Simulation summary

Formula	Symmetry	Theory	Result
CeF8K2Na	I-4m2	HSE06	sizes of the largest moments within atomic spheres (F) 0.14 μB
CrI6Ir	C2	r²SCAN+U+rVV10	hole mass (at 4° from the normal to the ab plane) 1.4 m_e; hole mass (along b) 2.2 m_e; hole mass (at 4° from a) 5.5 m_e